* CuScHf in P4/nmm, tetragonal: revTPSS (remark: doubtful: it includes the strain energy of another functional's geometry) formation energy -0.11 eV/atom
* Cu2In2STe2Se in P1: SCAN (remark: doubtful: it includes the strain energy of another functional's geometry) formation energy -0.42 eV/atom
* Fe8Ga2AlZn in P-1: MACE-MPA-0 (machine-learned potential) formation energy -0.12 eV/atom
* Zr3CoAu5Al3 in Imm2: HSE06 hybrid DFT formation energy -0.53 eV/atom
* AgCu2Pt in P-6m2: optB88-vdW (remark: doubtful: it includes the strain energy of another functional's geometry) formation energy 0.02 eV/atom
* Nb<sub>3</sub>TiC<sub>4</sub> in Pm-3m, cubic: r2SCAN meta-GGA formation energy -0.81 eV/atom
* KCd4Sb3 in P4/mmm: r²SCAN+SOC formation energy -0.25 eV/atom
* In3GaBi4S4 in P1: rVV10 formation energy -0.37 eV/atom
* Ga<sub>2</sub>MgSiP<sub>4</sub> in I-42m, tetragonal: PET-OMat-S+D3(BJ) (machine-learned potential) formation energy -0.40 eV/atom
* SrCaHf2O6 in Imm2: r²SCAN+D3(BJ)-ATM (remark: doubtful: it includes the strain energy of another functional's geometry) formation energy -3.67 eV/atom
* Hf<sub>4</sub>N<sub>4</sub>At<sub>3</sub>Br in Fmm2, orthorhombic: PET-MAD-S 1.6+D3(BJ) (machine-learned potential) formation energy -1.73 eV/atom
* GaPtV<sub>6</sub> in Pm-3, cubic: OFR2 formation energy -0.35 eV/atom
* CuPt<sub>7</sub> in Fm-3m, cubic: PET-OMat-S (machine-learned potential) formation energy -0.07 eV/atom
* Si<sub>6</sub>GeSn<sub>5</sub> in P3m1, trigonal: r²SCAN+rVV10 (remark: doubtful: it includes the strain energy of another functional's geometry) formation energy 0.15 eV/atom
* AgGeP in R3m, rhombohedral: PET-OMAD-S (machine-learned potential) formation energy 0.06 eV/atom
* In2Al2P3As in R3m: DFT-LDA formation energy -0.36 eV/atom
* Zn<sub>2</sub>AuCaGe in I4mm, tetragonal: OFR2 (remark: doubtful: it includes the strain energy of another functional's geometry) formation energy -0.48 eV/atom
* Ti6PdSb in Pm-3: WC (remark: doubtful: it includes the strain energy of another functional's geometry) formation energy -0.39 eV/atom
* Sc<sub>2</sub>GeMoO<sub>8</sub> in I-4, tetragonal: HSE06 hybrid DFT formation energy -2.62 eV/atom
* Mg2Ga2Se5 in P-3m1: DFT-LDA formation energy -0.90 eV/atom
* Ga<sub>2</sub>AgSc<sub>3</sub> in P4/mmm, tetragonal: HSE06 hybrid DFT formation energy -0.53 eV/atom
* Zr<sub>3</sub>S<sub>2</sub>Se<sub>3</sub>Te in P3m1, trigonal: DFT-LDA formation energy -1.46 eV/atom
* Ga<sub>4</sub>As<sub>3</sub>Sb in P3m1, trigonal: SG4 formation energy -0.19 eV/atom
* Au<sub>3</sub>La<sub>3</sub>SbAs<sub>2</sub>H<sub>3</sub> in R3, rhombohedral: PET-OMAD-S (machine-learned potential) formation energy -0.81 eV/atom